First-principles data

formula; symmetry; case; functional; remark; result
wurtzite ZnO; P63mc; Cu on Zn's site next to S on O's site, charge +2, C1 symmetry, further mode above the host's phonon bands: the only one, largest on an O with 1 Cu and 3 Zn as neighbours; r²SCAN; -; harmonic vibrational frequency 653 cm-1
amorphous indium gallium zinc oxide with an atomic ratio of In:Ga:Zn = 2:1:3; -; "O atom (bonded to 2 In and 1 Zn; 3.83 Å from the defect) at an O vacancy holding one H (charge +1; as H on metal; the missing O was bonded to 3 In; nearest metals In at 2.1 Å, In at 2.2 Å, In at 2.6 Å, Ga at 2.7 Å and Ga at 3.2 Å)"; r²SCAN; "not checked against measurements; a learned potential made the glass; without the cell's charged background, about 0.2 eV higher per unit of positive charge; with the core hole its sign may differ"; "initial-state chemical shift of the O 1s binding energy from its mean in the defect-free film 0.37 eV; initial-state chemical shift of the O 1s XPS binding energy from the same atom's defect-free value 0.12 eV"
wurtzite-type GaN with magnesium substituted on 6.25% and tungsten on 2.08% of the cation sites; -; zero stress, single Ga44Mg3WN48 SQS, homogeneous polarization switching via the nonpolar h-BN-like phase; r2SCAN+rVV10; -; "V‡ per cation site 22.31 Å3; c/a at the transition state 1.406; computed energy band gap (at the transition state) 1.65 eV"
AlN; -; complex of Be substituting for Al and Sc substituting for Al, charge +1, spin 1, about C1 symmetry, nucleus: N with 3 Al at 1.89 Å, with the most spin; r2SCAN on HSE06 geometries; in a test radical the isotropic part was over 25% off the all-electron value; "isotropic hyperfine parameter A_iso of ¹⁴N 21.1 MHz; dipolar hyperfine coupling T of ¹⁴N (A∥ = A_iso + 2T) 17.1 MHz"
amorphous indium gallium zinc oxide with an atomic ratio of In:Ga:Zn = 3:2:1; -; "O atom (neighbours Ga at 1.95 Å (which has 3 O), In at 2.14 Å (5 O), In at 2.15 Å (6 O), In at 2.36 Å (6 O); 3.03 Å from the defect) at an O vacancy holding one H (charge +1; as H on metal; the missing O was bonded to 1 In, 1 Ga and 2 Zn; nearest metals Ga at 1.9 Å, Zn at 2.3 Å, In at 2.5 Å, Zn at 2.6 Å and Ga at 3.2 Å)"; LAK ΔSCF on r2SCAN geometries; "not checked against measurements; a learned potential made the glass; includes a lasting rearrangement of the glass; without the cell's charged background, about 0.2 eV higher per unit of positive charge"; oxygen 1s core-level binding energy minus its mean value in the film without defects 0.81 eV
near-interface N vacancy with incorporated H in the Si3N4/Si(001) stack; -; 2.1 Å from interface 1 on the amorphous Si3N4 side; HISS; "one site in one model; a lower state of another sort isn't counted; includes a wider rearrangement of the stack; the defect moves or rebonds away from this site; not checked against measurements"; "E_bind (isolated H atom reference, EF = E_VBM(Si), > 0 if bound) 4.65 eV; H detachment energy to a free atom (electron chemical potential at Si midgap, positive if bound) 5.36 eV"
amorphous Ga-Zn mixed oxide with a molar Ga-to-Zn ratio of 2:1; -; "Zn atom (neighbours O at 1.87, 1.98, 1.99 and 2.10 Å; nearest metal Ga at 2.77 Å), non-defective cell, melt-quench realization 7"; HSE06 ΔSCF on r2SCAN geometries; "not checked against measurements; a learned potential made the glass"; zinc 2p core-level binding energy minus its mean value in the film without defects 0.45 eV
SrF2(111) facet; -; reaction Sr(OiPr)* + F* → Sr vacancy + SrF(OiPr)(g) at a top Sr atom (originally bonded to 7 F), A = 1.29 nm² per surface cell; ωB97M-V//r2SCAN+rVV10; not checked against measurements; etch product desorption energy 6.88 eV
monoclinic Ga2O3; -; Rh substituting for Ga, Ga sublattice position coordinated by 6 O atoms, mean separation 2.00 Å, total spin magnetization 2 μB (charge state +2), 1 μB (charge state +1); DD-r2SCAN; such values missed their lab check; "relaxation energy in charge state +2, from the equilibrium geometry of charge state +1 0.74 eV; HR factor, q = +2, starting at the q = +1 geometry 15; ħΩ (charge +2, +2/+1 configuration coordinate) 41 meV; relaxation energy in charge state +1, from the equilibrium geometry of charge state +2 0.79 eV; HR factor, q = +1, starting at the q = +2 geometry 15; ħΩ (charge +1, +2/+1 configuration coordinate) 43 meV"
beta-Si3N4; P6_3/m; Pd substituting for Si, charge -1, spin 3/2, about Cs symmetry, nucleus: N with 3 Si at 1.72 to 1.73 Å, 4.49 Å from the atom with the most spin; r2SCAN on HSE06 geometries; "the ground state is unsure; in a test radical the isotropic part was over 25% off the all-electron value"; "isotropic hyperfine parameter A_iso of ¹⁴N 1.96 MHz; dipolar hyperfine coupling T of ¹⁴N (A∥ = A_iso + 2T) 0.53 MHz"
polar Pca2₁ HfO2 containing Sc on 6.25% of cation sites together with compensating O-site vacancies on 1.56% of O sites; -; ε = -3% (biaxial), (111) film, Hf30Sc2O63 SQS supercell, uniform P reversal, spacer and polar layers trading places; r2SCAN+rVV10; "this method missed its lab check; real films switch at far lower fields"; "forward intrinsic coercive field (maximum-slope estimate from the switching path) 12.0 MV/cm; intrinsic coercive field from the maximum slope of the switching path, backward 10.7 MV/cm"
Cu2Al3; P-3m1; free-standing 0.48 nm diameter [10-10] nanowire, 9 atoms per repeat, as Al5Cu4; r²SCAN; -; "fractional coordination loss 1 − ⟨Z⟩/Z_bulk of the ideal cut (neighbors within 3 Å) 47 %; undercoordinated atom fraction (as cut, before relaxation) 100 %"